Q: What does PBEsol give for NbRu$_2$In [Fm-3m, cubic]?
A: The ρ$_{calc}$ is 10.86 g/cm3, the nearest-neighbor distance averaged over all atoms is 2.730 Å, the a is 6.305 Å and the mean Nb-site bond distance (CN = 8) is 2.730 Å.

Task: estimate the PBEsol result for ZrNi$_2$P$_2$ [P-3m1, trigonal].
Answer: ρ$_{calc}$ 6.396 g/cm3, nearest-neighbor distance averaged over all atoms 2.291 Å, a 3.676 Å, length of lattice vector c 6.003 Å and mean Zr-site bond distance (CN = 6) 2.656 Å